Crystal	Symmetry	Case	Method	E_surf [J/m^2]
orthorhombic GeSi₂C₃	Cmc2₁, #36	(110) slab	r²SCAN	2.63